Computed values

amorphous HfO2 with 6.7 OH per nm², reaction O-H* + ZrCp(NMe2)3 → O-Zr(C5H5)(NMe2)2* + HNMe2 (ZrCp(NMe2)3 = (cyclopentadienyl)tris(dimethylamido)zirconium) at a full inhibitor layer of butanethiol (bound by BuSH + OH* → C4H9S* + H2O; 3.3 per nm²), less one molecule per cell,, 1.19 nm² cell, gas at 10 Pa by transition-state theory on rev-vdW-DF2//r2SCAN+rVV10 (remark: not checked against measurements; an unconfirmed saddle; one patch of a glass that a learned potential made; the separated products may be too high; with estimated vibrations) → log10(r_net / s⁻¹) per site at 150 °C, competing reactions neglected 0.2, log10(r_net / s⁻¹) per site at 250 °C, competing reactions neglected -0.8, log10(r_net / s⁻¹) per site at 350 °C, competing reactions neglected -1.4
amorphous SiO₂ with 4.1 OH per 100 Å² of surface, reaction O-H* + Hf(NMe2)4 → O-Hf(NMe2)3* + HNMe2 (Hf(NMe2)4 = tetrakis(dimethylamido)hafnium) at a full inhibitor layer of (dimethylamino)dimethyl(octyl)silane (bound by SiMe2(nOct)(NMe2) + H* → SiC10H23* + C2H7N; 2.8 per nm²), cell footprint 1.45 nm², gas pressure set to 10 Pa by transition-state theory on r2SCAN+rVV10 (remark: not checked against measurements; a higher saddle may lie on the way; an unconfirmed saddle; one patch of a glass that a learned potential made; the separated products may be too high; the slab has a lower form; with estimated vibrations) → log10(r_net / s⁻¹) per site at 150 °C, competing reactions neglected -27.0, log10(r_net / s⁻¹) per site at 250 °C, competing reactions neglected -22.9, log10(r_net / s⁻¹) per site at 350 °C, competing reactions neglected -20.1
clean W(110), reaction [C6H5N]H* + SiH2(NEt2)2 → [C6H5N]SiH2(NEt2)* + HNEt2 (SiH2(NEt2)2 = bis(diethylamino)silane) at a full inhibitor layer of aniline (bound by aniline → C6H6N* + ½ H2; 2.7 per nm²), cell footprint 1.48 nm², gas pressure set to 10 Pa by transition-state theory on r2SCAN+rVV10 (remark: not checked against measurements; an unconfirmed saddle; the separated products may be too high; with estimated vibrations) → log10(r_net / s⁻¹) per site at 150 °C, competing reactions neglected -11.6, log10(r_net / s⁻¹) per site at 250 °C, competing reactions neglected -9.9, log10(r_net / s⁻¹) per site at 350 °C, competing reactions neglected -8.7
hydroxylated rutile SnO₂(110) with terminal and bridging OH at 4.7 and 4.7 per nm² respectively, reaction C3H9OSi* + H* → C3H10OSi at a full inhibitor layer of (dimethylamino)trimethylsilane (bound by SiMe3(NMe2) + H* → SiC3H9* + C2H7N; 2.3 per nm²), simulation cell cross-section 1.29 nm² by transition-state theory on r2SCAN+rVV10 (remark: this method missed its lab check on layers' densities and losses; no saddle was found; sensitive to the slab's thickness) → log10(r_net / s⁻¹) per site at 150 °C, competing reactions neglected -9.8, log10(r_net / s⁻¹) per site at 250 °C, competing reactions neglected -4.3, log10(r_net / s⁻¹) per site at 350 °C, competing reactions neglected -0.6, log10(r_net / s⁻¹) per site at 450 °C, competing reactions neglected 2.0
clean Co(0001), reaction Ru(chd)(CO)3 → C9H7O3Ru* + H* (by C-H scission; Ru(chd)(CO)3 = tricarbonyl(1,3-cyclohexadiene)ruthenium), cell footprint 0.84 nm², gas pressure set to 10 Pa by transition-state theory on rev-vdW-DF2//r2SCAN+rVV10 (remark: this method missed its lab check on sticking probabilities; a higher saddle may lie on the way; a lower path may exist; assumes that the H is carried off; with estimated vibrations) → log10(r_net / s⁻¹) per site at 150 °C, competing reactions neglected 4.2, log10(r_net / s⁻¹) per site at 250 °C, competing reactions neglected 4.2, log10(r_net / s⁻¹) per site at 350 °C, competing reactions neglected 4.1, log10(r_net / s⁻¹) per site at 450 °C, competing reactions neglected 4.1
bare TiN(100), reaction ZnEt2 → ZnEt* + Et* (ZnEt2 = diethylzinc) at a full inhibitor layer of butanethiol (bound by BuSH → C4H9S* + ½ H2; 5.6 per nm²), less one molecule per cell,, 1.78 nm² cell, gas at 10 Pa by transition-state theory on r2SCAN+rVV10 (remark: not checked against measurements; from a constrained structure, not a true saddle; other bonds change too; the inhibitors move aside, over an unknown barrier; the product can fall back, so it assumes a further step that takes 1 s; the reference layer relaxed to a lower form; the top may be a constrained point on the way into the layer; with estimated vibrations) → log10(r_net / s⁻¹) per site at 150 °C, competing reactions neglected -9.4, log10(r_net / s⁻¹) per site at 250 °C, competing reactions neglected -10.2, log10(r_net / s⁻¹) per site at 350 °C, competing reactions neglected -10.7
wurtzite CoO(0001) with 5.7 bridging OH per nm² (a model of native cobalt oxide), reaction [C4H9S]* + MoO2Cl2 → Cl* + [C4H9S]MoO2Cl at a full inhibitor layer of butanethiol (bound by BuSH + OH* → C4H9S* + H2O; 5.7 per nm²), less one molecule per cell,, cell footprint 1.40 nm², gas pressure set to 10 Pa by transition-state theory on optB88-vdW//r2SCAN+rVV10 (remark: not checked against measurements; from a constrained structure, not a true saddle; its electronic state is in doubt; other bonds change too; the separated products may be too high; the top may be a constrained point on the way into the layer; this method nearly closes the oxide's gap; with estimated vibrations) → log10(r_net / s⁻¹) per site at 250 °C, competing reactions neglected -5.1, log10(r_net / s⁻¹) per site at 400 °C, competing reactions neglected -4.1, log10(r_net / s⁻¹) per site at 550 °C, competing reactions neglected -3.4
Si(100)-(2×1):NH₂,H (one pair per dimer, NH₂ confined to one side of the dimer row), reaction N-H* + RuCp2 → N-Ru(C5H5)* + CpH (RuCp2 = bis(cyclopentadienyl)ruthenium), cell footprint 1.18 nm², gas pressure set to 10 Pa by transition-state theory on HSE06-D3(BJ)//r2SCAN+rVV10 (remark: r2SCAN+rVV10 missed its lab check on sticking probabilities; a higher saddle may lie on the way; an upper limit; with estimated vibrations) → log10(r_net / s⁻¹) per site at 150 °C, competing reactions neglected -19.8, log10(r_net / s⁻¹) per site at 250 °C, competing reactions neglected -15.8, log10(r_net / s⁻¹) per site at 350 °C, competing reactions neglected -13.1, log10(r_net / s⁻¹) per site at 450 °C, competing reactions neglected -11.1
clean Cu(111), reaction [C4H9S]* + CoCp(CO)2 → [C4H9S]Co(C5H5)(CO)* + CO (CoCp(CO)2 = dicarbonyl(cyclopentadienyl)cobalt) at a full inhibitor layer of butanethiol (bound by BuSH → C4H9S* + ½ H2; 6.1 per nm²), less one molecule per cell,, cell footprint 1.48 nm², gas pressure set to 10 Pa by transition-state theory on rev-vdW-DF2//r2SCAN+rVV10 (remark: not checked against measurements; the top may be a constrained point on the way into the layer; with estimated vibrations) → log10(r_net / s⁻¹) per site at 150 °C, competing reactions neglected -22.8, log10(r_net / s⁻¹) per site at 250 °C, competing reactions neglected -18.6, log10(r_net / s⁻¹) per site at 350 °C, competing reactions neglected -15.7
β-Si3N4(0001) with 6.0 OH and 6.0 NH per nm², carrying the product of Mo(cht)(CO)3 → Mo(cht)(CO)2* + CO, reaction Mo(cht)(CO)2* + H2 → Mo(cht)(CO)2(H2) (which leaves the surface), cell footprint 1.50 nm², gas pressure set to 10 Pa by transition-state theory on r2SCAN+rVV10 (remark: not checked against measurements; the precursor's own reaction is doubtful; the slab has a lower form) → log10(r_net / s⁻¹) per site at 150 °C, competing reactions neglected -3.9, log10(r_net / s⁻¹) per site at 250 °C, competing reactions neglected -2.4, log10(r_net / s⁻¹) per site at 350 °C, competing reactions neglected -1.4, log10(r_net / s⁻¹) per site at 450 °C, competing reactions neglected -0.7
amorphous InGaZnO4 with 6.9 OH per nm², reaction O-H* + Ru(EtCp)2 → O-Ru(EtCp)* + EtCpH (Ru(EtCp)2 = bis(ethylcyclopentadienyl)ruthenium) at a full inhibitor layer of aniline (bound by aniline + OH* → C6H6N* + H2O; 4.3 per nm²), 1.16 nm² cell, gas at 10 Pa by transition-state theory on optB88-vdW//r2SCAN+rVV10 (remark: not checked against measurements; a higher saddle may lie on the way; one patch of a glass that a learned potential made; the slab has a lower form; with estimated vibrations) → log10(r_net / s⁻¹) per site at 150 °C, competing reactions neglected -35.5, log10(r_net / s⁻¹) per site at 250 °C, competing reactions neglected -29.0, log10(r_net / s⁻¹) per site at 350 °C, competing reactions neglected -24.6
bare cubic TaN(100), distorted, reaction BuSH → SBu* + H* (by S-H scission, with the H going to the surface's N; BuSH = butanethiol), 1.54 nm² cell, gas at 10 Pa by transition-state theory on r2SCAN+rVV10 (remark: this method missed its lab check on sticking probabilities; a structure isn't fully relaxed; its electronic state is in doubt; the ideal slab's distortion is peculiar to this cell; the product can fall back, so it assumes a further step that takes 1 s; with estimated vibrations) → log10(r_net / s⁻¹) per site at 150 °C, competing reactions neglected 1.4, log10(r_net / s⁻¹) per site at 250 °C, competing reactions neglected -0.1, log10(r_net / s⁻¹) per site at 350 °C, competing reactions neglected -2.3, log10(r_net / s⁻¹) per site at 450 °C, competing reactions neglected -3.9
Mo(110)-(2×1)-O (0.5 ML, threefold hollow sites), reaction HfCp(NMe2)3 → Hf(C5H5)(NMe2)2* + NMe2* (HfCp(NMe2)3 = (cyclopentadienyl)tris(dimethylamido)hafnium), cell footprint 1.12 nm², gas pressure set to 10 Pa by transition-state theory on rev-vdW-DF2//r2SCAN+rVV10 (remark: this method missed its lab check on sticking probabilities; a higher saddle may lie on the way; crowded by its periodic images; the product can fall back, so it assumes a further step that takes 1 s) → log10(r_net / s⁻¹) per site at 150 °C, competing reactions neglected 4.1
disordered RuO2 layer on Ru(0001), with 3.8 OH per nm² (a model of ruthenium's native oxide), reaction O-H* + Ru(tmm)(CO)3 → O-Ru(CO)3(tmm·H)* (Ru(tmm)(CO)3 = tricarbonyl(trimethylenemethane)ruthenium) at a full inhibitor layer of pyridine (bound by pyridine → pyridine*; 1.9 per nm²), 1.57 nm² cell, gas at 10 Pa by transition-state theory on rev-vdW-DF2//r2SCAN+rVV10 (remark: not checked against measurements; its electronic state is in doubt; one patch of a glass that a learned potential made; the product can fall back, so it assumes a further step that takes 1 s; the reference layer relaxed to a lower form; with estimated vibrations) → log10(r_net / s⁻¹) per site at 150 °C, competing reactions neglected -9.5, log10(r_net / s⁻¹) per site at 250 °C, competing reactions neglected -10.3, log10(r_net / s⁻¹) per site at 350 °C, competing reactions neglected -10.9
hydroxylated hexagonal La2O3(0001), with 10.0 OH per nm², reaction O-H* + Hf(NMe2)4 → O-Hf(NMe2)3* + HNMe2 (Hf(NMe2)4 = tetrakis(dimethylamido)hafnium) at a full inhibitor layer of butanethiol (bound by BuSH + OH* → C4H9S* + H2O; 5.8 per nm²), less one molecule per cell,, 1.20 nm² cell, gas at 10 Pa by transition-state theory on r2SCAN+rVV10 (remark: not checked against measurements; from a constrained structure, not a true saddle; the final products' energy is unknown; the slab has a lower form; the surface has many forms, and lower ones may exist; with estimated vibrations) → log10(r_net / s⁻¹) per site at 150 °C, competing reactions neglected -58.2, log10(r_net / s⁻¹) per site at 250 °C, competing reactions neglected -48.6, log10(r_net / s⁻¹) per site at 350 °C, competing reactions neglected -42.1
clean Ru(0001), reaction [C4H9S]* + Ta(NtBu)(NMe2)3 → NMe2* + [C4H9S]Ta(NtBu)(NMe2)2 (Ta(NtBu)(NMe2)3 = (tert-butylimido)tris(dimethylamido)tantalum) at a full inhibitor layer of butanethiol (bound by BuSH → C4H9S* + ½ H2; 5.7 per nm²), less one molecule per cell,, cell footprint 1.57 nm², gas pressure set to 10 Pa by transition-state theory on rev-vdW-DF2//r2SCAN+rVV10 (remark: not checked against measurements; from a constrained structure, not a true saddle; the final products' energy is unknown; with estimated vibrations) → log10(r_net / s⁻¹) per site at 150 °C, competing reactions neglected -62.5, log10(r_net / s⁻¹) per site at 250 °C, competing reactions neglected -51.9, log10(r_net / s⁻¹) per site at 350 °C, competing reactions neglected -44.6
amorphous TiO₂ surface with 4.1 OH per nm², after Ru(cymene)(chd) adsorption via H transfer from O-H* to chd, giving O-Ru(cymene)(chd·H)*, reaction Ru(cymene)(chd·H)* + H2 → RuH(cymene)(chd·H)* + H* (with that H on an atom that held the fragment, and then RuC16H24 leaves to the gas), cell footprint 1.46 nm², gas pressure set to 10 Pa by transition-state theory on r2SCAN+rVV10 (remark: not checked against measurements; a lower path may exist; an upper limit; one patch of a glass that a learned potential made) → log10(r_net / s⁻¹) per site at 150 °C, competing reactions neglected -10.8, log10(r_net / s⁻¹) per site at 250 °C, competing reactions neglected -8.1, log10(r_net / s⁻¹) per site at 350 °C, competing reactions neglected -6.3, log10(r_net / s⁻¹) per site at 450 °C, competing reactions neglected -4.9
amorphous Al₂O₃ with 7.2 OH per 100 Å² of surface, reaction MoCl5 → MoCl4* + Cl* at a full inhibitor layer of octylphosphonic acid (bound by OctPO3H2 → OctPO3H2*; 4.5 per nm²), less one molecule per cell,, cell footprint 1.11 nm², gas pressure set to 10 Pa by transition-state theory on rev-vdW-DF2//r2SCAN+rVV10 (remark: not checked against measurements; a product has no bond to the surface, and might desorb; a surface atom is drawn up, over an unknown barrier; an unconfirmed saddle; one patch of a glass that a learned potential made; the reference layer relaxed to a lower form; the slab has a lower form; with estimated vibrations) → log10(r_net / s⁻¹) per site at 250 °C, competing reactions neglected -13.6, log10(r_net / s⁻¹) per site at 400 °C, competing reactions neglected -11.1, log10(r_net / s⁻¹) per site at 550 °C, competing reactions neglected -9.7
amorphous WO₃, OH coverage 4.1 nm⁻² (native WOx model), reaction Si(nPr)(OMe)3 → Si(nPr)(OMe)2* + OMe* (Si(nPr)(OMe)3 = trimethoxy(propyl)silane), cell footprint 1.46 nm², gas pressure set to 10 Pa by transition-state theory on HSE06-D3(BJ)//r2SCAN+rVV10 (remark: r2SCAN+rVV10 missed its lab check on sticking probabilities; a higher saddle may lie on the way; an unconfirmed saddle; from a constrained structure, not a true saddle; one patch of a glass that a learned potential made; the product can fall back, so it assumes a further step that takes 1 s; with estimated vibrations) → log10(r_net / s⁻¹) per site at 150 °C, competing reactions neglected -3.7, log10(r_net / s⁻¹) per site at 250 °C, competing reactions neglected -6.3, log10(r_net / s⁻¹) per site at 350 °C, competing reactions neglected -8.2, log10(r_net / s⁻¹) per site at 450 °C, competing reactions neglected -9.6
hydroxylated monoclinic ZrO2(-111), with 4.5 bridging OH per nm², reaction O-H* + Ru(EtCp)(dmpd) → O-Ru(dmpd)* + EtCpH (Ru(EtCp)(dmpd) = (2,4-dimethylpentadienyl)(ethylcyclopentadienyl)ruthenium), 1.33 nm² cell, gas at 10 Pa by transition-state theory on optB88-vdW//r2SCAN+rVV10 (remark: r2SCAN+rVV10 missed its lab check on sticking probabilities; crowded by its periodic images) → log10(r_net / s⁻¹) per site at 150 °C, competing reactions neglected -11.8, log10(r_net / s⁻¹) per site at 250 °C, competing reactions neglected -8.6, log10(r_net / s⁻¹) per site at 350 °C, competing reactions neglected -6.4, log10(r_net / s⁻¹) per site at 450 °C, competing reactions neglected -4.9
bare Pt(111), reaction C4H9S* → C4H9* + S* at a full inhibitor layer of butanethiol (bound by BuSH → C4H9S* + ½ H2; 5.4 per nm²), 1.67 nm² cell by transition-state theory on r2SCAN+rVV10 (remark: this method missed its lab check on layers' densities and losses; the loss may only thin the layer; the product can fall back, so it assumes a further step that takes 1 s; the products may lie far above their lowest places; the reference surface relaxed to a lower form; with estimated vibrations) → log10(r_net / s⁻¹) per site at 150 °C, competing reactions neglected -0.2, log10(r_net / s⁻¹) per site at 250 °C, competing reactions neglected -0.2, log10(r_net / s⁻¹) per site at 350 °C, competing reactions neglected -0.3, log10(r_net / s⁻¹) per site at 450 °C, competing reactions neglected -0.3